r²SCAN predicts that the (101) surface of SrNi2Si2 (space group I4/mmm) (3.7 Å film) has a surface energy per unit area of 1.25 J m-2.

GGA-PBEsol predicts that the (10-10) trigonal Ga6SbAs5 surface (space group P31m) (film 18.2 angstroms in thickness) has a surface energy per unit area of 0.59 J m-2.

MEAM (force field) predicts that the (11-20) surface plane of hexagonal iron (Fe) (space group P6/mmm) (film 3.8 angstroms in thickness) has a surface energy per unit area of 2.05 J m-2. As measured, Fe (α (bcc), Im-3m) has a mean surface energy of 2.2 J/m².

optB88-vdW gives the (010) orthorhombic In3ZrHf2 surface (space group Cmmm) (film 6.6 angstroms in thickness) (remark: doubtful: it includes the strain energy of another functional's geometry) a surface energy per unit area of 1.44 J m-2.

HISS predicts that the (10-11) surface of Ir2Cu3 (space group R-3m) (4.6 Å film) (remark: doubtful: it includes the strain energy of another functional's geometry) has a surface energy per unit area of 2.35 J m-2.

rev-vdW-DF2 predicts that the (001) tetragonal Ti4HfN4 surface (space group I4/m) (film 4.2 angstroms in thickness) (remark: doubtful: it includes the strain energy of another functional's geometry) has a surface energy per unit area of 1.79 J m-2.

GGA-PBEsol predicts that the (110) cubic CoSnGe surface (space group F-43m) (film 14.5 angstroms in thickness) has a surface energy per unit area of 1.10 J m-2.

r²SCAN gives the (010) monoclinic ordered Hg0.75Zn0.25S surface (space group Cm) (film 10.1 angstroms in thickness) a surface energy per unit area of 0.28 J m-2.

HSE predicts that the (100) monoclinic NiPd2VGe2 surface (space group P21/m) (film 12.4 angstroms in thickness) (remark: doubtful: it includes the strain energy of another functional's geometry) has a surface energy per unit area of 0.94 J m-2.

LDA predicts that the (110) surface of Ag9Cu (space group P4/mmm) (8.1 Å film) (remark: doubtful: it includes the strain energy of another functional's geometry) has a surface energy per unit area of 1.30 J m-2.

MACE-MPA-0+D3(BJ) (machine-learned potential) gives the (010) monoclinic GaZnAgTe3 surface (space group Cm) (film 4.3 angstroms in thickness) a surface energy per unit area of 0.37 J m-2.

HISS gives the (100) surface plane of tetragonal gadolinium ditelluride (GdTe2) (space group P4/nmm) (film 8.8 angstroms in thickness) (remark: doubtful: it includes the strain energy of another functional's geometry) a surface energy per unit area of 0.42 J m-2.